DFT results

An isolated sheet of Zr$_{2}$HfS$_{3}$Se$_{3}$ (R3, #146) (2 layers) was studied in HSE06+D3 (remark: doubtful), where its CBM depth below vacuum equals 5.06 eV. A (110) slab of lithium chloride (P4$_{2}$/mnm, #136) (11.6 Å film) was studied in r2SCAN, where its CBM depth below vacuum equals 1.46 eV. A (100) slab of ordered AlP$_{0.2}$Sb$_{0.8}$ (I$\bar{4}$, #82) (4.7 Å film) was studied in HSE06, where its CBM depth below vacuum equals 4.24 eV. A (010) slab of Pb$_{3}$MgS$_{3}$Se (Cm, #8) (4.1 Å film) was studied in r2SCAN, where its CBM depth below vacuum equals 2.72 eV. Within PBEsol, a (010) slab of Ga$_{4}$N$_{3}$As (Cm, #8) (8.4 Å film) is found to have a CBM depth below vacuum of 4.45 eV. A sheet of SnAs (R3m) (2 layers) was studied in r²SCAN+D3(BJ), where its CBM depth below vacuum equals 4.34 eV. Within MS0, a sheet of Ga2SnI6 (R3) (1 layer) is found to have a CBM depth below vacuum of 3.58 eV. The (110) surface of Pb3SnS2Se2 (P4/mmm) (11.9 Å film) was studied in r2SCAN, where its CBM depth below vacuum equals 3.10 eV. A (11$\bar{2}$0) slab of bismuth indate (R3c, #161) (11.7 Å film) was studied in r²SCAN+D3(BJ), where its CBM depth below vacuum equals 3.46 eV. A (11$\bar{2}$0) slab of ordered GeHf$_{0.5}$Ti$_{0.5}$O$_{3}$ (R3m, #160) (11.2 Å film) was studied in PBEsol, where its CBM depth below vacuum equals 2.75 eV. Within rVV10+SOC, a (11$\bar{2}$0) slab of BeBaPH (P3m1, #156) (9.9 Å film) is found to have a CBM depth below vacuum of 2.47 eV. A (010) slab of In$_{2}$TeMoO$_{8}$ (Cmmm, #65) (10.4 Å film) was studied in r²SCAN+D3(BJ)-ATM, where its CBM depth below vacuum equals 5.27 eV. A (110) slab of GeSiC (I4$_{1}$md, #109) (7.1 Å film) was studied in r2SCAN, where its CBM depth below vacuum equals 4.79 eV. A (101) slab of tetragonal silver tantalate (8.0 Å film) was studied in PBEsol, where its CBM depth below vacuum equals 4.32 eV. A (100) slab of AgLaOSe (P4/nmm, #129) (4.1 Å film) was studied in PBEsol, where its CBM depth below vacuum equals 3.36 eV. A (11$\bar{2}$0) slab of ScRbTe$_{2}$ (P6$_{3}$/mmc, #194) (6.4 Å film) was studied in GAM, where its CBM depth below vacuum equals 3.07 eV. The (010) surface of MgZnS2 (Pmc21) (20.3 Å film) was studied in PBEsol, where its CBM depth below vacuum equals 3.55 eV. The (100) surface of Sc2Ga3AlN6 (C2/m) (13.6 Å film) was studied in PBEsol, where its CBM depth below vacuum equals 3.21 eV. Within HSE06, an isolated sheet of PbInClI$_{2}$ (Cmcm, #63) (3 layers) is found to have a CBM depth below vacuum of 2.99 eV. A (010) slab of AlGa$_{2}$P$_{2}$Sb (Cm, #8) (6.0 Å film) was studied in TASK, where its CBM depth below vacuum equals 4.58 eV. Within HISS+SOC, a (100) slab of AuYO (P4/nmm, #129) (9.5 Å film) is found to have a CBM depth below vacuum of 3.53 eV. Within r²SCAN+D3(BJ)-ATM, a (11$\bar{2}$0) slab of ordered Sc$_{0.5}$In$_{0.5}$N (P3m1, #156) (7.1 Å film) is found to have a CBM depth below vacuum of 3.22 eV. Within BLYP, a (11$\bar{2}$0) slab of AgNa$_{4}$Cl$_{5}$ (R$\bar{3}$m, #166) (4.0 Å film) is found to have a CBM depth below vacuum of 2.01 eV. Within r²SCAN+SOC, a (10$\bar{1}$0) slab of ordered Sn$_{0.25}$Si$_{0.25}$Ge$_{0.5}$ (P$\bar{3}$m1, #164) (7.1 Å film, hydrogen-capped) is found to have a CBM depth below vacuum of 3.73 eV.